| formula | space group | case | method | remark | result |
|---|---|---|---|---|---|
| Br2NbTe2 | P-1, No. 2 | (001) in-plane biaxial strain of +4.5% | rVV10 | - | volume per atom 31.6 A^3/atom |
| GaHf2 | I4/mcm, No. 140 | - | r²SCAN | - | electronic density of states near the Fermi level (within about 0.2 eV) 0.861 states/eV per atom; unscreened plasma energy averaged over polarisation directions 4.185 eV; ħω_p,ab 3.432 eV; free-carrier plasma energy in the c direction 5.384 eV; ρ × λ (directional average) 11.87 10⁻¹⁶ Ω m²; in-plane ρλ product 15.25 10⁻¹⁶ Ω m² |
| In5As4Sb | I-4m2 | +2.4% uniaxial strain along [001] | SOGGA | - | lowest optical-branch frequency at the BZ center (negative for an imaginary mode) 34.49 cm-1 |
| Sr2FeO2F2 | I4/mmm | -3.6% uniaxial strain along [110], other dimensions held | r²SCAN | - | calculated electronic band gap 0.00 eV |
| InN3ScY | Imm2, No. 44 | (001) in-plane biaxial strain of -1% | PET-OMat-S (machine-learned potential) | - | volume per atom 12.9 A^3/atom |
| tetragonal scheelite bismuth vanadate | I41/a, No. 88 | +2% uniaxial deformation along [001] | RS-DDH | - | calculated smallest direct gap 3.498 eV |
| Al2InNSb2 | Imm2, No. 44 | - | HSE06 | - | calculated electronic band gap 0.00 eV |
| AgI4Tl | I-4, No. 82 | pressurized to 3 GPa | HSE06 | - | calculated electronic band gap 1.36 eV |
| ordered AgGa0.5In0.5S2 | I-4, No. 82 | - | r²SCAN | - | polycrystalline shear modulus in the Voigt-Reuss-Hill approximation 17.03 GPa; Hill Young's modulus E_H 46.89 GPa; stiffness matrix element C11 79.29 GPa; stiffness matrix element C12 57.07 GPa; stiffness matrix element C13 56.47 GPa |
| Br6In2LaRb | R3, No. 146 | - | MACE-MPA-0 (machine-learned potential) | - | volume per atom 44.0 A^3/atom |
| AsGeRu2Sr | I4mm, No. 107 | (001) in-plane biaxial strain of +3% | HISS | - | calculated electronic band gap 0.00 eV |
| AlGa3In2Sb6 | P1, No. 1 | - | PBEsol | - | ΔE_f -0.10 eV atom⁻¹ |
| CrP2 | P-6m2 | - | BEEF-vdW | - | lowest optical-branch frequency at the BZ center (negative for an imaginary mode) 296.2 cm-1 |
| AlGaSSe2 | Cc, No. 9 | - | PET-MAD-S 1.6 (machine-learned potential) | - | polycrystalline shear modulus in the Voigt-Reuss-Hill approximation 23.25 GPa; Hill Young's modulus E_H 56.75 GPa; ν_H 0.221; longitudinal acoustic velocity (polycrystalline average) 4.065 km/s; v_t (polycrystal) 2.434 km/s; elastic Debye temperature θ_D 277.0 K |
| CdPb6Se7 | I4/mmm, No. 139 | - | PET-OMAD-S (machine-learned potential) | - | ΔE_f -0.51 eV atom⁻¹ |
| Ti6C | Cmmm | - | PBEsol | - | electronic density of states near the Fermi level (within about 0.2 eV) 0.789 states/eV per atom |
| GaBP2 | P3m1 | +2% uniaxial strain along [1-100] | LDA | - | calculated smallest direct gap 0.812 eV |
| Hf2NbCN | R3m | - | HISS | - | electronic density of states near the Fermi level (within about 0.2 eV) 0.168 states/eV per atom |
| Ga2HfMgO6 | R3, No. 146 | +2.4% strain along [11-20], no Poisson relaxation | PBEsol | - | low-frequency dielectric constant 17.4 |
| CrPt4 | I4/m, No. 87 | - | PBEsol | not the ground state | K_0 261 GPa |
| Cd4Co | I4/m, No. 87 | - | PBEsol | - | electronic density of states near the Fermi level (within about 0.2 eV) 0.484 states/eV per atom; polycrystalline shear modulus in the Voigt-Reuss-Hill approximation 20.99 GPa; Hill Young's modulus E_H 57.25 GPa; stiffness matrix element C11 76.15 GPa; stiffness matrix element C12 56.16 GPa; stiffness matrix element C13 66.14 GPa |
| Cu2S2SiTe2Zn | Fmm2, No. 42 | - | LDA | - | ΔE_f -0.35 eV atom⁻¹ |
| F3HLi4 | Pm-3m, No. 221 | - | DD-r²SCANH | - | calculated smallest direct gap 11.49 eV |
| B2Ba2MgO6 | R-3m, No. 166 | - | r²SCAN | - | ΔE_f -3.02 eV atom⁻¹ |